Calculated properties

Task: estimate the DFT (PBEsol) result for the Ti4Ta7WRe3Al(311) surface (space group Fm-3m).
Answer: surface energy 2.80 J m⁻²

Task: estimate the r2SCAN+rVV10 result for Mg2ZnO3 (space group P-3m1).
Answer: compression modulus 178 GPa

Task: estimate the r2SCAN meta-GGA result for Cu3ZnAl2 (space group P-3m1).
Answer: compression modulus 138 GPa

Q: What does r2SCAN+U give for NaSr9V6O25 (space group P3) (remark: the magnetic order is undecided)?
A: The net magnetization is 0.02 μB per atom.

Task: estimate the r2SCAN+U result for brannerite-type MgV2O6 (space group C2/m).
Answer: net magnetization 0.00 μB per atom

Q: What does r2SCAN+D4 give for the Sc2TaS6(0001) surface (space group R-3)?
A: The surface energy is 0.17 J m⁻².

Q: What does r2SCAN meta-GGA give for OsTeS (space group P2_13)?
A: The calculated energy gap is 0.34 eV.

Q: What does r2SCAN+rVV10 give for CsDyMgSe3 (space group Cmcm)?
A: The average volume per atom is 30.8 Å³/atom.